First-principles data

crystal	system	theory	remark	log10(net TOF / s⁻¹) at 250 °C, without competing reactions	log10(net TOF / s⁻¹) at 400 °C, without competing reactions	log10(net TOF / s⁻¹) at 550 °C, without competing reactions
bare (110) face of tungsten	reaction MoCl5 → MoCl4* + Cl* at a full inhibitor layer of butyltrihydroxysilane (bound by Si(nBu)(OH)3 → SiC4H11O3* + ½ H2; 5.4 per nm²), 1.48 nm² supercell, gas pressure 10 Pa	transition-state theory on r2SCAN+rVV10	not checked against measurements; each molecule is taken to wait as the bound ion; from a constrained structure, not a true saddle; the adsorbed precursor is ionized, so this holds only at about one per cell; the final products' energy is unknown; the inhibitors move aside, over an unknown barrier; with estimated vibrations	-40.3	-29.0	-23.7